Computed values

Crystal; Symmetry; Case; Theory; Remark; Electron effective mass [m₀]; lab value
molybdomenite (lead selenite); -; sheet, 3-layer stack; rVV10; -; 0.46; -
InSc5N6; C2/m; -; DFT-PBE; -; 0.34; -
delta-gallium selenide; P6_3mc; -; r²SCAN+D3(BJ); -; 0.14; GaSe (hexagonal, P63/mmc): electron mass 1.6 m_e (along c)
Al3Ga2ScN6; C2/m; -; DFT-PBE; -; 0.52; -
Al3GaSb3Bi; Pmm2; -; DFT-PBEsol; -; 0.11; -
ZnCd3Te3Se; R3m; -; DFT-PBE; -; 0.05; -
Ge4SSe3; Pmc2_1; -; optB88-vdW; -; 0.25; -
WMoHf2O10; Cm; -; DFT-PBEsol; doubtful; 1.16; -
ZnMg3Hg2Se6; P1; -; DFT-PBEsol; -; 0.10; -
Ga2InAl3P3As3; Cm; -; DFT (r2SCAN); doubtful; 0.30; -
LaSi2TaO8; I-4m2; -; DFT-PBE; doubtful; 2.22; -
Mg4AsBr4Cl; P-6; -; DFT-PBEsol; -; 0.25; -
cadmium aluminate; Cmcm; -; DFT-PBEsol; -; 0.29; -
Al3InAs2Sb2; Pmm2; -; DFT (LDA); -; 0.10; -
CdGeBr4Cl2; -; sheet; DFT-PBEsol; -; 1.91; -
lead oxalate; P-1; sheet, 2-layer stack; rev-vdW-DF2; doubtful; 4.47; -
BaSr3O4; Pm-3m; -; DFT-PBE; -; 0.52; -
Al4AsSb3; Cm; -; DFT (LDA); -; 0.11; -
GeSn3Si2N8; Pm; -; DFT-PBEsol; -; 0.24; -
In3AlGa2N6; C2/m; -; DFT-PBE; doubtful; 0.27; -
PbGeCl4; Pmn2_1; -; RPBE; -; 0.74; -
GaAlLa2O6; C2/m; -; PBE+D3; -; 0.66; -
WS2; P63/mmc; sheet, 2 layers; GLLB-SC; -; 0.62; -
Zn3MgI8; P-3m1; -; rev-vdW-DF2; -; 0.50; -